Simulation summary

[r2SCAN+rVV10] CsPdSe2 [C2/m]: density = 5.37 g cm⁻³, formation energy ΔEcp relative to the most competing phases = 18 meV/atom, E_coh per atom = 3.50 eV/atom
[r2SCAN] L12 TiAl3: density = 3.44 g cm⁻³, formation energy ΔEcp relative to the most competing phases = 32 meV/atom, electronic density of states at the Fermi level N(EF) = 0.55 per eV per atom; vs experimental value: TiAl3 (I4/mmm): density = 3.4 g/cm³
[PBEsol] CsAu(IO3)4 [P1]: net spin moment = 0.0 Bohr magnetons per atom
[r2SCAN] Mg6HfAlB4 [P-6m2]: atomic volume = 15 Å^3/atom
[phonons at Γ and the response to a field (r2SCAN)] CaO [P63/mmc], temperature: 300, bands: hse06, carriers: holes, doping: 19: AMSET input static dielectric constant ε0 = 13.7, effective PO phonon energy ħω_PO = 70 meV
[PBEsol] LaPt3Cd4 [P4/mmm]: atomic volume = 21 Å^3/atom
[r2SCAN] La2Yb2Sb3 [I4/mmm]: density = 7.16 g cm⁻³, formation energy ΔEcp relative to the most competing phases = -3 meV/atom, E_coh per atom = 4.11 eV/atom, electronic density of states at the Fermi level N(EF) = 0.84 per eV per atom
[PBEsol] NaLiPd2 [P-6m2]: ρ(300 K) = 4 micro-ohm cm
[phonons alone in r2SCAN, at 300 K] BaPdP [P-6m2]: r2SCAN electron mean free path at 300 K = 6.1 nm
[r2SCAN] Pt2Ga3 [P-3m1]: current spin polarization (I_maj − I_min)/(I_maj + I_min) = 0.0 %
[phonons alone in PBEsol, at 300 K] LiIrPtAl [F-43m]: electron mean free path at 300 K = 42.6 nm
[r2SCAN+rVV10] Zr5FeSn2 [I4/mcm]: net spin moment = 0.1 Bohr magnetons per atom